## (0001)-oriented GaN with an otherwise H-terminated surface and one Al in place of the nearest top atom of the same kind that is not bound to the reacting site, reaction NH2* + H* → NH3(g) (recombinative desorption) at two neighbouring top atoms (Ga-NH2 and Ga-H), H on three top atoms in four, 1.05 nm² cell
rev-vdW-DF2//r2SCAN+rVV10 results
remark: not checked against measurements; the surface rearranged as it relaxed
ΔE_rxn (separated products): 2.64 eV
energy of reaction to the adsorbed products (desorption not included): 0.89 eV
desorption energy E_des (gaseous product): 1.75 eV